We ran PET-OMat-S (machine-learned potential) on Al3PAs2 (Cc) and found that its v_L (polycrystal) is 6.298 km s⁻¹, its transverse sound velocity v_t of the polycrystalline aggregate is 3.599 km s⁻¹ and its elastic-constant Debye temperature T_D is 421.1 K.
When Y2GeSiO7 (Cm) (+3% strain along [001], no Poisson relaxation) is calculated with DFT-LDA, the conduction-band effective mass is 0.47 m_0.
We ran DFT (PBE) on VRe4 (Fmmm) and found that its lowest ω_opt(Γ) (< 0 if imaginary) is -92.43 cm⁻¹.
We ran WC on SrInVO4 (I4mm) (external pressure of 2.5 GPa) and found that its calculated E_gap is 0.00 eV.
When Sc3AlO6 (R3) is calculated with DFT (PBE) (remark: doubtful: it includes the strain energy of another functional's geometry), the enthalpy of formation is -3.50 eV atom⁻¹.
We ran PET-OMat-S+D3(BJ) (machine-learned potential) on ordered GaTe0.125Se0.875 (P3m1) (uniaxial [11-20] strain of +0.5%) and found that its strain energy is 0.140 meV atom⁻¹ and its applied uniaxial stress (σ > 0 for tension) is 0.377 GPa.
When RhCuAl4 (I422) (uniaxial [001] strain of -2%) is calculated with DFT (PBEsol) (remark: doubtful: the run may have ended in a false, metastable or unconverged electronic or spin state), the a is 6.028 angstrom, the density ρ is 5.128 g/cm3, the mean distance to the closest neighbouring atom is 2.528 angstrom, the minimum first-shell distance around Al is 2.570 angstrom, the maximum first-shell Al–neighbour separation r_max is 3.196 angstrom and the average transverse strain is 0.488 %.
We ran DFT (PBEsol) on Ru5Ir (P-6m2) and found that its a is 2.697 angstrom, its cell length c is 12.80 angstrom, its density ρ is 14.36 g/cm3 and its mean distance to the closest neighbouring atom is 2.627 angstrom.
We ran DFT (r2SCAN) on ordered Ti0.5Hf0.5GeSi (C2) and found that its DOS near E_F (about ±0.2 eV) is 0.326 states/eV per atom.
We ran DFT (r2SCAN) on WSi3C4 (P3m1) ((0001) biaxial strain, ε = +2.25%) and found that its a is 3.162 angstrom, its cell length c is 20.99 angstrom, its density ρ is 5.777 g/cm3, its mean distance to the closest neighbouring atom is 1.924 angstrom, its minimum first-shell distance around Si is 1.889 angstrom and its maximum first-shell Si–neighbour separation r_max is 1.925 angstrom.
When AuCuSn2 (P-6m2) is calculated with MACE-MPA-0 (machine-learned potential), the enthalpy of formation is -0.11 eV atom⁻¹.
We ran DFT (PBEsol) on SrTaSbO6 (F-43m) and found that its density ρ is 6.614 g/cm3, its mean distance to the closest neighbouring atom is 2.057 angstrom, its a is 7.875 angstrom and its mean distance d_avg of the 12 nearest atoms from the Sr site is 2.784 angstrom.
We ran hybrid DFT (HSE06) on stannite copper cadmium tin sulfide (using the Cu2ZnSnS4 cell parameters) and found that its calculated direct gap E_g,dir is 1.137 eV. Experiment gives unstrained Cu2CdSnS4 (stannite, I-42m) a band gap of 1.29 eV (direct).
We ran DFT (r2SCAN) on LuYIn2O6 (P3m1) (external pressure of 9 GPa) and found that its a is 3.510 angstrom, its cell length c is 11.32 angstrom, its density ρ is 8.099 g/cm3, its mean distance to the closest neighbouring atom is 2.180 angstrom and its mean distance d_avg of the 7 nearest atoms from the Lu site is 2.281 angstrom.
When SrHfSe3 (Pm-3m) is calculated with DFT (PBE) (remark: without LO-TO splitting), the highest-frequency Γ mode without LO–TO splitting is 212 cm⁻¹.
When C15 HfV2 (Fd-3m) (ε_biax = +2% in the (001) plane, all other strains zero) is calculated with SevenNet-0 (machine-learned potential), the strain energy is 11.63 meV atom⁻¹ and the average in-plane stress (tensile positive) is 5.375 GPa.